PBEsol run on Mg3CdO4 (space group #12) finished: enthalpy of formation = -2.29 eV atom⁻¹
optB88-vdW run on LiZn2AlS4 (space group #121) (remark: doubtful: it includes the strain energy of another functional's geometry) finished: enthalpy of formation = -1.23 eV atom⁻¹
optB86b-vdW run on TiVGe (space group Ima2) finished: enthalpy of formation = -0.37 eV atom⁻¹
PET-OMat-S (machine-learned potential) run on Sc4Al3N7 (space group #166) finished: enthalpy of formation = -1.59 eV atom⁻¹
r2SCAN+D3(BJ) run on MgIn2Se4 (space group #121) (remark: doubtful: it includes the strain energy of another functional's geometry) finished: enthalpy of formation = -0.92 eV atom⁻¹
rev-vdW-DF2 run on Sr2Ca2Sb2S (space group #139) finished: enthalpy of formation = -1.41 eV atom⁻¹
HSE06 run on In2AlPSb2 (space group #8) finished: enthalpy of formation = -0.29 eV atom⁻¹
optB88-vdW run on In2AlGaB2P6 (space group #1) (remark: doubtful: it includes the strain energy of another functional's geometry) finished: enthalpy of formation = -0.24 eV atom⁻¹